formula	space group	system	functional	remark	result
encounter complex of the gas-phase protolysis NiCl2 + (CH3)2NNH2 → Ni(CH3N(CH3)NH)Cl + HCl	-	triplet electronic state	ωB97X-D3(BJ)	-	d(Ni–Cl) for the bond broken by the reaction 2.19 Å; Mayer bond order of the Ni–Cl bond broken in the reaction 0.83; d(H–N) for the bond broken by the reaction 1.01 Å; Mayer bond order of the H–N bond broken in the reaction 0.96; distance between the Ni and N atoms that become bonded in the reaction 2.05 Å; Mayer bond index of the Ni-N bond that the reaction creates 0.75
clean (111) surface of aluminum	-	C atom (in C2H6Al; bonded to 3 H and Al; one of 2 alike) of the adsorbed product of the step AlHMe2 → AlMe2* + H*, adsorbate coverage of 0.91 per nm²	r2SCAN ΔSCF on r2SCAN+rVV10 geometries	its lab check passed, but had no case like this; the product may have lower forms	C 1s core-level binding energy (CLBE, Fermi-level reference, aligned to one measured peak) 283.31 eV
hexagonal La2O3	No. 164	defect pair of Hf incorporated on the La sublattice and Hf incorporated on the La sublattice, charge -1, spin 1/2, about C1 symmetry, nucleus: Hf with 6 O at 2.10 to 2.17 Å, part of the defect, 3.79 Å from the atom with the most spin	HSE	this charge is never the stable one; the cell is far too small for this state; the isotropic part lacks core polarization	smallest-magnitude principal value of the ¹⁷⁷Hf hyperfine tensor 14.4 MHz; ¹⁷⁷Hf A-tensor eigenvalue of intermediate magnitude 14.5 MHz; hafnium-177 hyperfine interaction tensor eigenvalue farthest from zero 15.3 MHz
amorphous InGaZnO4 bearing 6.9 OH groups per square nanometer	-	Cl atom (in Cl2HOTi; bonded to Ti; one of 2 alike) of the adsorbed product of the step O-TiCl3* + H2O → O-TiCl2(OH)* + HCl (earlier: TiCl4 binds at O-H and loses Cl as HCl), adsorbate coverage of 0.86 per nm²	r2SCAN+rVV10	one small patch, and a learned potential made the glass; the surface is metastable, as it has a lower form; the product may have lower forms	d(Cl–Ti) 2.25 Å; perpendicular height above the outermost heavy atom of the adsorbate-free substrate 2.5 Å
gas-phase ion-pair formation e⁻ + SiH(NMe2)2 → SiH(NMe2)⁻ + NMe2⁺ (rearranged) + e⁻	-	-	r2SCAN-D4//ωB97X-D3(BJ)	not checked against measurements	0 K thermochemical limit for the reaction 7.95 eV
monoclinic HfO2	-	Os incorporated on the Hf sublattice, q = +1, S = 3/2, approximately C1 symmetry	PBEsol on HSE06 geometries	-	total net spin on hafnium atoms 0.09 electrons; total net spin on oxygen atoms 0.99 electrons; total net spin on osmium atoms 1.92 electrons
wurtzite GaN	P63mc	Mg on Ga's site next to Mn on Ga's site, charge 0, spin 3/2, about Cs symmetry	HSE	-	total net spin on gallium atoms 0.10 electrons; total net spin on magnesium atoms 0.00 electrons; total net spin on manganese atoms 3.08 electrons; total net spin on nitrogen atoms -0.18 electrons
missing sulfur atom with 2 added fluorine atoms near the monolayer-MoS2/amorphous-HfO2 interface	-	1.5 Å from interface 1 in monolayer MoS2	HSE06+D3(BJ)	one site in one model; the defect moves or rebonds away from this site	total spin magnetisation in charge state +2 0.00 μB
gas-phase protolytic ligand exchange between NbCl5 and CH3C(O)OH forming Nb(CH3C(O)O)Cl4 and HCl	-	-	ωB97X-D3(BJ)	-	r(Nb–O) for the bond formed in the first product 2.14 Å; Mayer bond order of the new Nb-O bond in the first product 1.19; Hirshfeld atomic charge of niobium in product 1 0.78 e; H-Cl distance (new bond, second product) 1.28 Å; Mayer bond order of the new H-Cl bond in the second product 0.99
adjacent Hf_W–O_Se complex in free-standing monolayer 2H-WSe2	-	-	r2SCAN+rVV10+SOC	such values missed their lab check	(0/1-) thermodynamic transition level above the valence band edge 0.38 eV; (0/1-) thermodynamic transition level below the conduction band edge 1.03 eV; charge-state transition energy E(0/-1) on the absolute vacuum scale -4.71 eV; (1-/2-) thermodynamic transition level above the valence band edge 1.33 eV; (1-/2-) thermodynamic transition level below the conduction band edge 0.08 eV; charge-state transition energy E(-1/-2) on the absolute vacuum scale -3.76 eV
Mo(CH3O)2Cl2 + CH3OH → Mo(CH3O)3Cl + HCl (gas-phase protonolysis)	-	-	collision-limit rate theory on PW6B95-D3(BJ)//ωB97X-D3(BJ)	the same calculation in ωB97M-V missed its lab check on rates; no saddle was found, and the real rate may be far lower	upper-bound log₁₀[k_∞(100 °C)/(cm³ molec⁻¹ s⁻¹)] -14.4; upper-bound log₁₀[k_∞(200 °C)/(cm³ molec⁻¹ s⁻¹)] -13.7; upper-bound log₁₀[k_∞(300 °C)/(cm³ molec⁻¹ s⁻¹)] -13.1; upper-bound log₁₀[k_∞(400 °C)/(cm³ molec⁻¹ s⁻¹)] -12.8
amorphous In-Ga-Zn oxide (In:Ga:Zn = 1:3:6)	-	Zn atom (bonded to 3 O; to 4 O without the defect; 3.00 Å from the defect) at interstitial H (charge -1; as a hydroxyl; nearest metals Zn at 2.5 Å, Ga at 2.5 Å, Zn at 2.5 Å, Ga at 2.7 Å and Zn at 3.0 Å)	HSE06 on r2SCAN geometries	such values missed their lab check; a learned potential made the glass; metals trap two of the electrons, and in HSE06 such forms are almost never as stable as charge +1; includes a lasting rearrangement of the glass	⁶⁷Zn C_Q 31.3 MHz
clean (-111) face of ZrO2 in the monoclinic phase	-	C atom (bonded to 2 H, C and Ga, and to Zr of the surface) of intact adsorbed GaEt3, adsorbate coverage of 0.75 per nm²	HSE06 ΔSCF on r2SCAN+rVV10 geometries	not checked against measurements	C 1s CLS relative to C bonded to 2 H, C and Ga in gas-phase TEGa -0.89 eV
reaction Ni(acac)* + H* → Ni* + Hacac* on Ni/Si-terminated NiSi(010) (axes b < a < c)	-	Hacac: acetylacetone (enol), acac: acetylacetonate	harmonic transition-state theory on optB88-vdW//rev-vdW-DF2	the same calculation in rev-vdW-DF2 missed its lab check on barriers; the saddle is only one stage's, and another may be higher; DFT didn't follow the whole path	log10 k_fwd (s⁻¹ per site, unit coverages) at 200 °C 1.7; log10 k_fwd (s⁻¹ per site, unit coverages) at 300 °C 4.0; log10 k_fwd (s⁻¹ per site, unit coverages) at 400 °C 5.7; log10 k_b (s⁻¹ per site, unit coverages) at 300 °C 2.0
ferroelectric orthorhombic (Pca2_1) Hf0.5Zr0.5O2(111) sandwiched between short-circuited Pt(111) electrodes	-	6 cation planes thick, ordered alloy, fcc Pt strained to fit the film, abrupt single-domain model, polarization counted from cubic fluorite, with 1/2 O added and 1/2 H added for each outermost cation at its top interface, polarized away from the top interface	r2SCAN+rVV10	not checked against measurements; an electrode reconstructed	P_z(mid-film structure) − P_z(cubic fluorite) at zero field 25.1 μC/cm2; electric displacement field at the center of the film 23.3 μC/cm2; out-of-plane strain ε_zz in the middle of the film (vs. bulk at the same in-plane lattice constants) 0.1 %
amorphous In-Ga-Zn oxide (In:Ga:Zn = 1:4:1)	-	O atom (bonded to 3 In; 3.31 Å from the defect) at an O vacancy holding one H (charge -1; as H on metal; the missing O was bonded to 3 Ga; nearest metals Ga at 1.5 Å, Ga at 2.1 Å, Ga at 2.4 Å, Ga at 3.7 Å and Ga at 3.8 Å)	r²SCAN	not checked against measurements; a learned potential made the glass; metals trap two of the electrons, and in HSE06 such forms are almost never as stable as charge +1; without the cell's charged background, about 0.2 eV higher per unit of positive charge; with the core hole its sign may differ	initial-state O 1s core-level binding energy shift relative to the O average in the defect-free film -0.73 eV; O 1s binding energy shift in the initial-state approximation, relative to the same atom without the defect 0.06 eV
rock-salt MgO	-	Na incorporated on the Mg sublattice, charge 0, spin 1/2, about Cs symmetry, nucleus: O with 5 Mg at 2.02 to 2.12 Å and 1 Na at 2.21 Å, 3.09 Å from the atom with the most spin, mean of 2 alike	HSE	HSE06, which gave the structure, may spread the hole too far; its structure isn't quite that of the measured centre	¹⁷O Fermi contact term -2.29 MHz; anisotropic part b of the ¹⁷O hyperfine interaction (A∥ = a_iso + 2b) -6.54 MHz; ¹⁷O nuclear quadrupole coupling e²Qq/h 1.36 MHz; η_Q 0.80; net spin within the atom's Voronoi cell 0.039 electrons; site-projected net spin of s character (PAW sphere) 0.001 electrons
AlRu	No. 221	atomic fluorine adsorbed on the (110) surface, vicinal (5 4 -1), unreconstructed, [1-11] step direction, terrace width 10.9 Å, F in the middle of the terrace (2 Al + 1 Ru of the terrace), 10.3 Å of step per F	RPBE on rescaled PBEsol geometries	not checked against measurements	E − E(most stable terrace site) 0.06 eV
(001)-oriented monoclinic HfO2 between (001)-oriented Ti3AlC electrodes	-	Ti atom (bonded to 1 H at 1.81 Å, 1 C at 2.16 Å and 3 Al at 2.67 to 2.83 Å; bonded to the added H; in the electrode's outer plane) at H on O's site (1.6 Å into the monoclinic HfO2(001) from the electrode's outer plane) in a stack	PBEsol ΔSCF on r2SCAN geometries	atoms' shifts narrowly missed their lab check; one small model of the interface; the stack's own moments are left out	Ti 2p binding energy shift with respect to the same atom without the defect -0.21 eV; initial-state part of the defect-induced Ti 2p BE shift (same atom, with vs. without the defect) -0.25 eV; core-hole screening contribution to the Ti 2p shift with respect to the same atom in the absence of the defect 0.04 eV
antipolar Pbca-ZrO2 with 12.5% of the host cations replaced by scandium and 3.12% of the oxygen sites left vacant to compensate	-	lattice-matched to the polar phase's (111) plane under -2% biaxial strain, own minimum-energy orientation, cation disorder from a single Zr28Sc4O62 SQS	r2SCAN+rVV10	-	cell volume normalized per cation site 32.90 Å^3; in-plane film stress, averaged over the two in-plane directions (tensile > 0) -7.3 GPa
amorphous In-Ga-Zn oxide (In:Ga:Zn = 2:1:2)	-	nearest metal to an H on metal at interstitial H (charge -1)	HSE06 ΔSCF on r2SCAN geometries	not checked against measurements; a learned potential made the glass; without the cell's charged background, about 0.2 eV higher per unit of positive charge; some sites aren't minima in HSE06; some sites include a lasting rearrangement of the glass; most sites probably have a lower form	In 3d ⟨ΔE_b⟩ over 7 In sites (zero at the mean In binding energy of the film without defects) -0.10 eV; In 3d binding energy minus its mean value in the defect-free film (minimum over 7 In sites) -0.48 eV; In 3d chemical shift with respect to the average In 3d binding energy in the defect-free film, highest of 7 sites where that atom is indium 0.16 eV; average In 3d binding energy of the 3 sites bonded to 4 O and 1 H minus the average for In in the defect-free film -0.13 eV; average In 3d binding energy of the 3 sites bonded to 5 O and 1 H minus the average for In in the defect-free film -0.15 eV
amorphous Ga-Zn oxide (Ga:Zn = 5:1)	-	Ga atom (bonded to 4 O; 3.19 Å from the defect) at an O vacancy (charge 0; the missing O was bonded to 3 Ga; nearest metals Ga at 1.6 Å, Ga at 1.7 Å, Ga at 2.3 Å, Ga at 3.2 Å and Ga at 3.3 Å)	r²SCAN	not checked against measurements; a learned potential made the glass; includes a lasting rearrangement of the glass; with the core hole its sign may differ	initial-state Ga 1s core-level binding energy shift relative to the Ga average in the defect-free film 0.16 eV; Ga 1s binding energy shift in the initial-state approximation, relative to the same atom without the defect 0.12 eV
α-cristobalite SiO2(101) surface with 4.9 OCH3 groups per nm²	-	Si atom (in C3H9Si; bonded to 3 C, and to O of the surface) of reacted SiMe3(NMe2) (split into C3H9Si (on O) and C3H9N (with CH3 from the slab, with no bond to the surface)), adsorbate coverage of 0.61 per nm²	r2SCAN on r2SCAN+rVV10 geometries	other products may be lower	Bader atomic charge q(Si) in the electronic ground state 2.91 e; Bader atomic charge q(Si) in the core-hole final state, hole charge counted 2.22 e; increase in the adsorbate's Bader electron population with the core hole (an overestimate of the charge transfer) 0.21
amorphous indium gallium zinc oxide with an atomic ratio of In:Ga:Zn = 3:2:1	-	In atom (bonded to 6 O at 2.11 to 2.52 Å), non-defective cell, melt-quench realization 3	HSE06 on r2SCAN geometries	such values missed their lab check, which had only other elements; a learned potential made the glass	indium-115 quadrupolar coupling C_Q 206 MHz